compound	system	method	remark	length of the Si–F bond [Å]	adsorbate–substrate bond distance d(Si–O) [Å]	adsorbate–substrate bond distance d(Si–Ru) [Å]	height above the topmost non-hydrogen atom of the adsorbate-free surface [Å]
Ru(0001), with a quarter layer of O in hcp hollows (2×2)	Si atom (bonded to 2 F, and to O and Ru of the surface) of intact adsorbed SiF2, coverage 0.99 per nm²	r2SCAN+rVV10	a bond of the surface opens	1.59	1.67	2.39	0.9